r2SCAN+U, scaled to measurement gives CsCaPO4 (P63) a r²SCAN+U emission energy Eem of Mn²⁺ of 2.53 eV.
r2SCAN+U, scaled to measurement gives LiCdPO4 (I-4) a r²SCAN+U emission energy Eem of Mn²⁺ of 2.37 eV.
r2SCAN+U, scaled to measurement gives Cs2CdP2O7 (Pnma) (ion: Mn2+) a r²SCAN+U emission energy Eem of Mn²⁺ of 2.00 eV.
r2SCAN+U, scaled to measurement gives MgZnSnO4 (Imma) a r²SCAN+U emission energy Eem of Mn²⁺ of 2.57 eV.